| Formula | Space group | Case | Method | Result |
|---|---|---|---|---|
| Al$_2$SiTe | I$\bar{4}$2d | - | a photovoltaic cell's simulation (drift-diffusion, with HSE06's gap and AMSET on r2SCAN's bands) | power conversion efficiency under lamp illumination 3.7 %; FF (lamp illumination) 61 %; short-circuit responsivity under the lamp spectrum 154 mA/W; V$_{oc}$ under lamp light 0.39 V |
| Cd$_3$Te$_2$S | Imm2 | light: lamp, lifetime: 1, gap: HSE06, bands: semilocal | a photovoltaic cell's simulation (drift-diffusion, with HSE06's gap and AMSET on r2SCAN's bands) | power conversion efficiency under lamp illumination 14.4 %; V$_{oc}$ under lamp light 0.45 V; short-circuit responsivity under the lamp spectrum 466 mA/W; FF (lamp illumination) 68 % |